Calculated properties

Task: estimate the SevenNet-0 (machine-learned potential) result for the lanthanum yttrium aluminum oxide LaY5Al2O12 (Cm, no. 8).
Answer: v_t (polycrystal) 3.322 km s⁻¹ and Debye temperature from elastic wave velocities 461.6 K

Task: estimate the PET-OMat-S (machine-learned potential) result for the (001) facet of pyrite-type CdSe2 (6.7 Å film).
Answer: surface energy σ 0.12 J/m^2